Calculated properties

Calculations on the aqueous reaction of the OH⁻ ion with Zr(OSiH3)2(OH)–OSiH3 (a molecular model of zirconium silicate) to cleave the Zr–O linkage (3 further explicit waters, etchant at 1 mol/L, hydrolysis) with r2SCAN-D4/SMD//B3LYP-D4 (remark: this method missed its lab check; includes the metal's uptake of water; the metal may hold too few waters; forms with a further bridge, which can be much lower, were left out) yield a Gibbs free energy of the reactant complex relative to the separated reactants at 25 °C of -65.7 kJ mol⁻¹ and a ΔG of the product complex vs. separated reactants (25 °C) of -41.5 kJ mol⁻¹.
With r2SCAN + one-dimensional multiphonon theory with HSE06 coupling, we obtain for C on O's site in hexagonal La2O3 in P-3m1 (net spin 2 μB at charge 0 and 1 μB at charge -1) (remark: such values missed their lab check badly, and real capture can be far faster) a direct non-radiative multiphonon capture cross-section for electrons at room temperature, defect initially in charge state 0 of 1.6e-22 cm².
With r2SCAN, we obtain for an O atom (bonded to 3 In and 1 Ga; 2.58 Å from the defect) at an O vacancy with one H 2.3 Å away (charge -1; as H on metal; the missing O was bonded to 3 In; the metals nearest to the vacant site are In at 1.3 Å, In at 2.0 Å, In at 2.5 Å, In at 3.7 Å and In at 3.8 Å) in amorphous In-Ga-O with In:Ga = 3:1 (remark: such values missed their lab check; a learned potential made the glass; the structure isn't a minimum in HSE06; it may ionize in a larger cell; metals trap two of the electrons, and in HSE06 such forms are almost never as stable as charge +1) a NQCC C_Q for ¹⁷O of 2.63 MHz and an EFG tensor asymmetry of 0.21.
Calculations on a near-interface As dangling bond in Al2O3/In0.5Ga0.5As(110) with two As-Ga back bonds and one As-In back bond (1.1 Å into the In0.5Ga0.5As from interface 2, the lower (110) face of In0.5Ga0.5As against Al2O3, total charge -1, reaction: As-H + H in a bond of the channel → bare As + H2) with HSE06 (remark: one path at one site in one model; the bonds that change differ from those named; not checked against measurements) yield an energy of the transition state relative to the neutral dangling bond alone, H2 in the gas and an electron at the conduction edge of In0.5Ga0.5As of 2.03 eV.